At the DFT (r2SCAN) level, WMoC2 (space group P-6m2) (face: (0 0 1), rich: C) shows a surface formation energy of the most stable termination of the (001) facet at the upper limit of the carbon chemical potential of 3.52 J/m2 and a work function of the most stable (001) termination in the C-rich limit of 4.67 eV.
At the DFT (r2SCAN) level, TaRe2C2 (space group P63/mmc) (face: (0 0 1), rich: C) shows a surface formation energy of the most stable termination of the (001) facet at the upper limit of the carbon chemical potential of 3.53 J/m2.